Calculated properties

We ran ωB97M-V/SMD//B3LYP-D4 on the aqueous cleavage of the Ge-O bond of Ge(OH)3-OSiH3 (a cluster model of SiGe's oxide) by water (helped by NH3) (3 further explicit waters, etchant at 1 mol/L, associative path) (remark: this method missed its lab check) and found that its gas-phase electronic part of the Gibbs energy barrier at 25 °C is -32.9 kJ/mol, its continuum solvation part of the Gibbs energy barrier at 25 °C is -9.3 kJ/mol, its zero-point part of the Gibbs energy barrier at 25 °C is 18.9 kJ/mol, its thermal enthalpy part of the Gibbs energy barrier at 25 °C is -6.5 kJ/mol and its entropic (-TΔS) part of the Gibbs energy barrier at 25 °C is 71.2 kJ/mol. When the gas-phase reaction MoO(NEt2)4 → MoO(NEt2)3 + NEt2 is calculated with ωB97M(2)//PBE0-D3(BJ) (remark: not checked against measurements), the bond dissociation enthalpy at 298 K is 172.4 kJ/mol. When the etch step (*O)3SiH + HF(g) + HF(g) → (*O)2SiHF + *OH + HF(g) (HF breaking the Si-O back bond, with a second HF as the proton's relay) on α-cristobalite SiO2(101) with 4.9 Si-H per nm² (1.63 nm² cell) is calculated with transition-state theory on RPBE//r2SCAN+rVV10 (remark: r2SCAN+rVV10 missed its lab check on barriers), the log10 of the rate constant of crossing the barrier in s⁻¹ (from the adsorbed state, 25 °C) is -4.7. We ran ωB97M-V/SMD//B3LYP-D4 on the Si–H bond-breaking reaction of the model silicon cluster Si(SiH3)3-H with H2F3⁻ in water (3 further explicit waters, etchant at 1 mol/L, associative path) (remark: this method missed its lab check) and found that its Gibbs energy barrier at 25 °C (largest rise from the reactants or any minimum reached first) is 87.3 kJ/mol, its log10 of the Eyring rate per bond in s⁻¹ (25 °C, 1 mol/L of etchant) is -2.5 and its log10 of the second-order Eyring rate constant per bond in L mol⁻¹ s⁻¹ (25 °C, dilute limit) is -2.5.